Computed values

* gas-phase oxidative addition Pt(CH3)2(cod) + H2S → PtH(CH3)2(cod)(SH), cod: 1,5-cyclooctadiene: ωB97X-D3(BJ) (remark: the path may end in a higher isomer of the product) S–H distance in the product (broken bond) 4.00 Å, Mayer's bond order for the ruptured sulfur-hydrogen bond in the reaction product 0.12, newly formed Pt–S bond distance in the product 2.44 Å, Mayer bond order of the new Pt-S bond in the product 0.75, newly formed Pt–H bond distance in the product 1.57 Å, Mayer bond order of the new Pt-H bond in the product 0.76